Calculated properties

DFT (PBEsol) run on Mo at the Σ5 [001] symmetric tilt grain boundary with (310) boundary plane in fcc Ir, GB solute coverage = 1.07 atoms nm⁻² (remark: the same calculation in r2SCAN missed its lab check) finished: most negative segregation energy among the sites, from the most stable site in bulk Ir (negative = attractive) = -0.27 eV